Calculated properties

r2SCAN+rVV10 gives Co substituting for Ge in α-cristobalite GeO2 (P41212) (1 in 8) a substitution energy of 3.51 eV.
optB88-vdW gives a (110)-oriented surface of Ti-Rh-Ag compound Ti₄RhAg (P4/mmm, no. 123) (8.5 Å thin film) a density of states within about 0.2 eV of the Fermi level of 1.262 states/eV per atom.
r2SCAN meta-GGA predicts that the (110) surface of FeSi2 (P4/mmm) (7.6 Å film) has a surface energy of 1.93 J/m2.
HSE06 hybrid DFT gives Cs2AgPbBrCl5 (I4) a calculated band gap of 0.00 eV.
SevenNet-0 (machine-learned potential) gives a neutral nickel vacancy (site 2 of 2) in Ni-Ag-Cu-Al compound Ni₂Ag₂Cu₂Al₉ (P3m1, no. 156) (45-atom cell, μ_i = μ_i(pure element)) a formation energy of 1.84 eV.
PET-MAD-S 1.6+D3(BJ) (machine-learned potential) predicts that Po₆Bi₅AsSe₃ (Cm, no. 8) has a formation energy of -0.20 eV/atom.
r2SCAN meta-GGA gives W substituting for Mo in SnMoO4 (I41md) (1 in 4) (remark: not the ground state) a largest spin moment on one atom of 1.621 μB.
SevenNet-l3i5 (machine-learned potential) predicts that scandium arsenate (Cmcm, no. 63) has a shear modulus (Hill average) of 45.14 GPa, a Young's modulus (Hill average) of 112.9 GPa, a highest zone-centre vibration of the computed cell of 874.5 cm⁻¹, a Poisson's ratio (Hill average) of 0.251, a longitudinal speed of sound in a polycrystal of 5.976 km/s and a transverse speed of sound in a polycrystal of 3.448 km/s.
DFT (PBEsol) predicts that a (001)-oriented surface of ScGa₂AlO₆ (scandium gallium aluminum oxide) (C2/c, no. 15) (7.7 Å thin film) has an ionization potential of 6.51 eV.
HSE03 predicts that Al substituting for Ga (4-fold site) in YRh2Ga2 (Cmme) (1 in 12) has a density of states within about 0.4 eV of the Fermi level of 0.419 states/eV per atom.
DFT (PBEsol) predicts that neodymium oxysulfide (P3̄m1, no. 164) has a largest spin moment on one atom of 2.866 μB.
DFT (PBEsol) predicts that an arsenic dopant on a germanium site (6-fold site) in Al₆Ge₅ (aluminum germanide) (R3̄c, no. 167) (1 of 30 replaced) has a substitution energy of 0.06 eV.